dicobalt hexacarbonyl tert-butylacetylene adsorbed on bare Ru(0001), coverage 0.63 per nm², intact by r²SCAN+rVV10 (remark: partly dissociated, with a bond stretched by over 18%) => shortest bond from adsorbate Co to surface Ru 2.58 angstrom, shortest bond from adsorbate C to surface Ru 2.07 angstrom, shortest bond from adsorbate O to surface Ru 2.15 angstrom, shortest bond from adsorbate H to surface Ru 1.86 angstrom, largest change in Co-C bond length on adsorption 0.673 angstrom, maximum change in Co–Co bond length upon adsorption 0.188 angstrom